Computed values

At the HSE06 level, Sr2ZrTiO6 (Pm) (remark: doubtful: it includes the strain energy of another functional's geometry) shows an energy relative to the composition-weighted average of SrTiO$_3$ and SrZrO$_3$ in their P21/m forms of 8.557 meV atom⁻¹.